{"compound": "H-covered Ge(001)-2×1, strained by −1.5% in its plane", "system": "reaction H* + H* → H2(g) (recombinative desorption) at neighbouring atoms of two dimers in one row (Ge-H and Ge-H), 2.48 nm² cell", "method": "r²SCAN+rVV10", "TS distance between the two H atoms that become bonded [Å]": 0.79, "transition-state interatomic distance of the Ge–H bond broken in the reaction, smaller of two values [Å]": 2.34, "R(Ge-H) in the transition-state geometry, longer of the two bonds broken [Å]": 2.37, "minimum possible magnitude of the imaginary frequency at the saddle point [cm⁻¹]": 201}
{"compound": "otherwise adsorbate-free AlN(10-10) surface", "system": "reaction H* + H* → H2(g) (recombinative desorption) at two top atoms that face each other across a trough (Al-H and N-H), 1.23 nm² cell", "method": "r²SCAN+rVV10", "TS distance between the two H atoms that become bonded [Å]": 0.84, "d(Al–H) at the TS (bond cleaved) [Å]": 1.90, "d(N–H) at the TS (bond cleaved) [Å]": 1.73, "minimum possible magnitude of the imaginary frequency at the saddle point [cm⁻¹]": 301}
{"compound": "InN(000-1):H", "system": "reaction GeH4(g) + H* → GeH3* + H2(g) (exchange with a surface group; the molecule's H atom bonds to the surface group's H atom, and the rest of the molecule stays on the surface) at a surface N atom, H on three top atoms in four, 1.30 nm² cell", "method": "r²SCAN+rVV10", "remark": "the saddle covers only part of the step", "TS distance between the two H atoms that become bonded [Å]": 1.07, "d(Ge–H) at the TS (bond cleaved) [Å]": 2.90, "d(N–H) at the TS (bond cleaved) [Å]": 1.25, "minimum possible magnitude of the imaginary frequency at the saddle point [cm⁻¹]": 1126}
{"compound": "(101) surface of α-cristobalite SiO2 with 4.9 Q³ silanols per nm²", "system": "reaction O-H* + SiH3(NsBu2) → O-SiH2(NsBu2)* + H2 (first ligand exchange; NsBu2 = di-sec-butylamido), 1.63 nm² cell", "method": "r²SCAN+rVV10", "dTS(H-H) for the new bond [Å]": 1.02, "saddle-point distance R(Si···O) of the bond formed in the reaction [Å]": 1.94, "TS bond length of the scissile O-H bond [Å]": 1.21, "TS bond length of the scissile Si-H bond [Å]": 1.66, "lower limit on νi of the TS imaginary mode [cm⁻¹]": 1141}